Calculated properties

ωB97X-D3(BJ) run on gaseous AsCl2(NHMe), name: dichloro(methylamino)arsine finished: Hirshfeld charge q(As) = 0.36 e, minimum Hirshfeld atomic charge q(Cl) = -0.17 e, most positive Hirshfeld charge on a single Cl atom = -0.14 e, Hirshfeld charge on the methylamido ligand = -0.05 e
r2SCAN ΔSCF on r2SCAN+rVV10 geometries run on clean NiAl(110), C atom (bonded to O and Mo, and to Ni and Al of the surface; one of 2 alike) of intact adsorbed Mo(CO)6, 1.08 nm⁻² coverage (remark: its lab check passed, but had no case like this; at best metastable, as a reacted form is lower) finished: carbon 1s electron binding energy below the Fermi level after calibration against a single experimental peak = 285.44 eV
rev-vdW-DF2 on r2SCAN+rVV10 geometries run on one Na adatom on freestanding monolayer h-BN with a single V_B, in-plane lattice expanded by 4% biaxially (remark: the same calculation in r2SCAN+rVV10 missed its lab check) finished: depth of the deepest binding site below the free-atom energy (positive if bound) = 4.12 eV, ETS (through-sheet penetration, free atom = 0) = -1.82 eV, energy at the global minimum site vs. adatom on the pristine sheet = -3.96 eV, ETS for penetration vs. adatom on the pristine sheet = -1.67 eV
r2SCAN+rVV10//rev-vdW-DF2 run on Si(CH3)2(CHCH2)(a) → Si(CH3)2(a) + CH2CH(a) on the copper (111) surface (remark: not checked against measurements) finished: ΔE of reaction with adsorbates at infinite separation = 0.83 eV
rev-vdW-DF2 run on CCHCCHCH(C)O on Ru(10-15) (remark: this method missed its lab check) finished: formation energy taking CH4(g), H2O(g) and H2(g) as reference states = 5.91 eV
HISS run on Si dangling bond (backed by two Si and one O) near the interface of SiO2 on Si(001) (model 3), 0.7 Å into the Si from interface 2, total charge 0, reaction: Si• + H2O → Si-OH + H (remark: one path at one site in one model; the released atom ends up bonded, not free; an end point may not be fully relaxed; more than one step, with one saddle converged; not checked against measurements) finished: energy at the top of the minimum-energy path relative to the unreacted neutral dangling bond and isolated H2O = 1.14 eV
transition-state theory with Eckart tunneling on r2SCAN-D4//ωB97X-D3(BJ) run on gas-phase formation of GeH3SiH3 and H2 from GeH4 and SiH4 by silylation (remark: not checked against measurements) finished: base-10 logarithm of the limiting high-pressure rate constant k∞ in cm³ molecule⁻¹ s⁻¹ at 100 °C = -47.7, base-10 logarithm of the limiting high-pressure rate constant k∞ in cm³ molecule⁻¹ s⁻¹ at 200 °C = -40.4, base-10 logarithm of the limiting high-pressure rate constant k∞ in cm³ molecule⁻¹ s⁻¹ at 300 °C = -35.3, base-10 logarithm of the limiting high-pressure rate constant k∞ in cm³ molecule⁻¹ s⁻¹ at 400 °C = -31.7
DFT (r2SCAN) run on amorphous indium gallium oxide with an atomic In:Ga ratio of 1:5, O atom (bonded to 3 Ga; 3.51 Å from the defect) at an O vacancy (charge +2; the missing O was bonded to 3 Ga; nearest metals Ga at 1.7 Å, Ga at 2.1 Å, Ga at 2.2 Å, Ga at 2.4 Å and Ga at 3.2 Å) (remark: such values missed their lab check; a learned potential made the glass) finished: electric quadrupole coupling constant C_Q of the O-17 nucleus = 5.76 MHz, asymmetry parameter η of the electric field gradient tensor = 0.49